According to DFT-r2SCAN, InHg2KO4 in P2/m has an energy of formation of -1.1 eV per atom.